First-principles data

C12H9FOS2 in P2_1, #4 was studied in r2SCAN+rVV10, where its mean Bader charge (C) equals 0.04 e, its mean Bader charge (H) equals 0.09 e, its mean Bader charge (O) equals -1.19 e, its mean Bader charge (S) equals 0.29 e and its mean Bader charge (F) equals -0.69 e.
Within r2SCAN, V3Ru3Ir2 in Pmmm is found to have a mean Bader charge (V) of 1.19 e, a mean Bader charge (Ru) of -0.40 e and a mean Bader charge (Ir) of -1.18 e.
La3MnFeS7 (lanthanum manganese iron sulfide) in P6_3, #173 was studied in r2SCAN, where its mean Bader charge (La) equals 1.95 e, its mean Bader charge (Mn) equals 1.21 e, its mean Bader charge (Fe) equals 1.23 e and its mean Bader charge (S) equals -1.18 e.
Within r2SCAN+rVV10, Tl4Y3BiTe8 in R-3m is found to have a mean Bader charge (Tl) of 0.49 e, a mean Bader charge (Y) of 1.86 e, a mean Bader charge (Bi) of 0.87 e and a mean Bader charge (Te) of -1.05 e.
Within r2SCAN, ZnIn2O4 (zinc indium oxide) in Pnma, #62 is found to have a mean Bader charge (Zn) of 1.26 e, a mean Bader charge (In) of 1.95 e and a mean Bader charge (O) of -1.29 e.
Within r2SCAN, AlMoSbO6 in P-31c, #163 is found to have a mean Bader charge (Al) of 2.59 e, a mean Bader charge (Mo) of 2.40 e, a mean Bader charge (Sb) of 3.04 e and a mean Bader charge (O) of -1.34 e.
Within r2SCAN+rVV10, CsICl2 in R-3m, #166 is found to have a mean Bader charge (Cs) of 0.87 e, a mean Bader charge (I) of 0.30 e and a mean Bader charge (Cl) of -0.59 e.
Within r2SCAN, Ba2PtTiO6 in Fm-3m is found to have a mean Bader charge (Ba) of 1.59 e, a mean Bader charge (Pt) of 1.63 e, a mean Bader charge (Ti) of 2.29 e and a mean Bader charge (O) of -1.18 e.
primitive tetragonal ErRh4B4 was studied in r2SCAN, where its mean Bader charge (Er) equals 1.79 e, its mean Bader charge (Rh) equals -0.34 e and its mean Bader charge (B) equals -0.11 e.
Within r2SCAN, ZrTiNb14 in Cmmm is found to have a mean Bader charge (Zr) of 0.76 e, a mean Bader charge (Ti) of 0.89 e and a mean Bader charge (Nb) of -0.12 e.
C12H10Br2CdN4S2 in C2/c, #15 was studied in r2SCAN+rVV10, where its mean Bader charge (Cd) equals 1.06 e, its mean Bader charge (C) equals 0.27 e, its mean Bader charge (N) equals -1.37 e, its mean Bader charge (H) equals 0.23 e, its mean Bader charge (S) equals 0.12 e and its mean Bader charge (Br) equals -0.64 e.
Within r2SCAN, Ba3LaY2Cu6O14 in Fmm2, #42 is found to have a mean Bader charge (Ba) of 1.55 e, a mean Bader charge (La) of 2.15 e, a mean Bader charge (Y) of 2.23 e, a mean Bader charge (Cu) of 1.08 e and a mean Bader charge (O) of -1.26 e.
Within r2SCAN, Zr2OsPtSb2 (zirconium osmium platinum antimonide) in I-42d, #122 is found to have a mean Bader charge (Zr) of 1.67 e, a mean Bader charge (Os) of -1.56 e, a mean Bader charge (Pt) of -1.62 e and a mean Bader charge (Sb) of -0.08 e.
YPdScSe3 (yttrium palladium scandium selenide) in Cmcm, #63 was studied in r2SCAN, where its mean Bader charge (Y) equals 1.93 e, its mean Bader charge (Pd) equals -0.30 e, its mean Bader charge (Sc) equals 1.77 e and its mean Bader charge (Se) equals -1.13 e.
Np2H2SeS in P-3m1, #164 was studied in r2SCAN, where its mean Bader charge (Np) equals 1.81 e, its mean Bader charge (H) equals -0.59 e, its mean Bader charge (Se) equals -1.18 e and its mean Bader charge (S) equals -1.27 e.
Within r2SCAN, Ti2Mn2RhIrGe2 in P-4m2, #115 is found to have a mean Bader charge (Ti) of 1.40 e, a mean Bader charge (Mn) of -0.02 e, a mean Bader charge (Rh) of -1.14 e, a mean Bader charge (Ir) of -1.53 e and a mean Bader charge (Ge) of -0.04 e.
Ru2ZnP (ruthenium zinc phosphide) in Cmcm, #63 was studied in r2SCAN, where its mean Bader charge (Ru) equals -0.13 e, its mean Bader charge (Zn) equals 0.37 e and its mean Bader charge (P) equals -0.11 e.
Within r2SCAN, intermetallic La2PdAl7 in P-4m2, #115 is found to have a mean Bader charge (La) of 1.37 e, a mean Bader charge (Pd) of -1.94 e and a mean Bader charge (Al) of -0.11 e.
Ti4RhBi2 in I4/mcm was studied in r2SCAN, where its mean Bader charge (Ti) equals 1.12 e, its mean Bader charge (Rh) equals -1.97 e and its mean Bader charge (Bi) equals -1.25 e.
Cs2LiSrCl5 in Cmc21 was studied in r2SCAN+rVV10, where its mean Bader charge (Cs) equals 0.86 e, its mean Bader charge (Li) equals 0.90 e, its mean Bader charge (Sr) equals 1.62 e and its mean Bader charge (Cl) equals -0.85 e.
Within r2SCAN, intermetallic NbMn in Pm-3m, #221 is found to have a mean Bader charge (Nb) of 0.74 e and a mean Bader charge (Mn) of -0.74 e.
Within r2SCAN, Mo6GaGe in Pm-3 is found to have a mean Bader charge (Mo) of 0.15 e, a mean Bader charge (Ga) of -0.26 e and a mean Bader charge (Ge) of -0.65 e.
Within r2SCAN, Hf2ZrRu5B2 (hafnium zirconium ruthenium boride) in P4/mbm, #127 is found to have a mean Bader charge (Hf) of 1.72 e, a mean Bader charge (Zr) of 1.48 e, a mean Bader charge (Ru) of -0.86 e and a mean Bader charge (B) of -0.31 e.
Within r2SCAN, Cr2MnC in Cmcm is found to have a mean Bader charge (Cr) of 0.54 e, a mean Bader charge (Mn) of 0.47 e and a mean Bader charge (C) of -1.56 e.